Computed values

formula & symmetry & case & functional & remark & result & lab value \\
\hline
Ge2SeTe & - & freestanding sheet & LDA & doubtful & mean electron effective mass 0.59 electron masses & - \\
titanium oxide (TiO2) & I4/m & - & SevenNet-0 (machine-learned potential) & - & formation energy -3.07 eV per atom & TiO2 (phase not stated): formation enthalpy = -939.7 kJ/mol (298.15 K) \\
Hf3SiSe8 & C2/m & - & PBEsol & - & density 7.104 g/cm³; mean distance to the nearest neighbour 2.547 Å; lattice constant a 11.64 Å; lattice constant b 7.492 Å; lattice constant c 6.410 Å; β of the conventional cell 91.16 ° & - \\
MgCd2ZnS4 & Pm & - & PBEsol & - & lattice constant a 6.542 Å; lattice constant b 3.998 Å; lattice constant c 6.955 Å; density 4.041 g/cm³; mean distance to the nearest neighbour 2.406 Å; β of the conventional cell 90.06 ° & - \\